Simulation summary

Compound, Space group, Case, Functional, Remark, "Equilibrium Ea for V-vacancy-assisted diffusion from the ground-state site, V-rich [eV]", "Equilibrium activation energy for diffusion by the V vacancy mechanism, relative to its most stable site (N-rich limit) [eV]"
N1 V2, "P-31m, trigonal", "Ge impurity, rich limits set by the pure elements or spontaneous vacancies, ignoring other compounds", optB86b-vdW on r²SCAN geometries, the same calculation in r2SCAN missed its lab check; this route is in doubt, 5.34, 3.43